At the r2SCAN meta-GGA level, interstitial B in α-Ga2O3 (R-3c) shows a shortest B–O separation, defect charge +3 of 1.39 Å and a shortest B–O separation, defect charge +1 of 1.51 Å.

At the HSE06 on r²SCAN geometries level, interstitially incorporated Zn in amorphous Al2SiO5 (for q = 0, averaged over cells with only the lowest-energy site of each counted) (remark: not checked against measurements; a learned potential made the glass) shows a solution energy relative to a free Zn atom of 0.59 eV.

According to non-spin-polarized r²SCAN+rVV10//rev-vdW-DF2, the reaction NH* + O* → OH* + N* on NiSi(111) (remark: the same calculation in rev-vdW-DF2 missed its lab check; these minima needn't be the lowest) has an Ea,fwd (from the adjacent pre-TS minimum) of 0.126 eV and a reverse barrier from the local minimum just after the transition state of 0.299 eV.

According to r2SCAN meta-GGA, CoSi2 (#225) (fluorite structure, [111] tension superimposed on a constant hydrostatic tension of 2 GPa, other stress components relaxed, stress and strain relative to the hydrostatic state) has a volume change at 1% tensile strain of 0.4 %, a volume change at 2.5% tensile strain of 1.1 %, a volume change at 5% tensile strain of 2.1 %, a volume change at 7.5% tensile strain of 2.9 % and a volume change at 8.8% tensile strain of 3.2 %.